formula; symmetry; system; theory; result
Zn2CdS2Te; P3m1; -; HSE06 hybrid DFT; "cell length a 4.120 angstrom; length of lattice vector c 10.10 angstrom; crystallographic density Dx 4.863 g/cm³; average nearest-neighbor distance 2.455 angstrom; shortest interatomic distance 2.332 angstrom"
Ta5Pt; C2/m; (100) surface, 9.6 Å film; r2SCAN meta-GGA; calculated band-gap energy 0.00 eV
(101)-oriented Al2TeSe4 surface; I4/m; slab thickness = 9.7 Å; HSEsol; calculated minimum direct band gap 2.437 eV
BiAlSr2O6; I4/m; Vac_Sr (q = 0), 30-atom supercell; r2SCAN meta-GGA; "net spin magnetic moment per cell 2 Bohr magnetons; maximum atom-resolved spin moment 0.176 Bohr magnetons"